First-principles data

Task: estimate the r2SCAN+D3(BJ) result for a neutral As vacancy (site 2 of 7) in In2Ga2Al3As7 [Cm] (56-atom cell, from the pure elements) (remark: doubtful).
Answer: formation energy 2.48 eV

Q: What does DFT-r2SCAN give for an orthorhombic CsRbTlBi(010) slab [Imm2] (15.7 Å thick)?
A: The surface energy is 0.23 J/m².

Task: estimate the DFT-HSE06 result for tetragonal AgCdHgAlTe4 [I-4].
Answer: formation energy -0.47 eV per atom

Task: estimate the DFT-PBEsol result for a neutral N-site vacancy (5-fold site) in cubic ScZr6N8 [Fm-3m] (periodic cell with 30 atoms).
Answer: density of states within about 0.4 eV of the Fermi level 0.220 states/eV per atom

Q: What does r2SCAN+D3(BJ) give for a sheet of monoclinic SiTe2 (silicon ditelluride) [P2_1/c] (2-layer-thick film)?
A: The ionization energy is 5.30 eV.

Q: What does r2SCAN+D3(BJ) give for a sheet of trigonal PbZnTe2 [P3m1] (2-layer-thick film)?
A: The hole mass (harmonic mean over directions) is 0.831 m_e.

Q: What does vdW-DF-C09 give for orthorhombic RuNiSi [Pnma]?
A: The density of states within about 0.4 eV of the Fermi level is 0.808 states/eV per atom.

Task: estimate the HISS result for a sheet of NaSnBr3 [Cmc21] (2 layers).
Answer: calculated smallest direct gap 3.462 eV and hole mass (harmonic mean over directions) 0.963 m_e

Q: What does BEEF-vdW give for a Mo dopant on a W site in cubic WIrO6 [Fm-3m] (1-in-4 replacement) (remark: doubtful: a missing or small moment may come from starting with too little spin, or none)?
A: The net spin moment of the cell is 0.002 μB and the largest spin moment on one atom is 0.003 μB.

Task: estimate the DFT (LDA) result for a sheet of rhombohedral GeP (germanium phosphide) [R-3m] (3-layer-thick film).
Answer: electron affinity 4.80 eV

Q: What does r2SCAN+rVV10 give for the (100) surface plane of orthorhombic NiS2 (nickel disulfide) [Pnnm] (13.6 Å thick)?
A: The surface energy is 0.88 J/m².

In the lab, Mn3Ge (P63/mmc) shows a = 5.36, c = 4.32 Å (hexagonal DO19).
Task: estimate the DFT-r2SCAN result for hexagonal Mn3Ge [P63/mmc].
Answer: lattice constant a 5.443 Å and lattice constant c 4.382 Å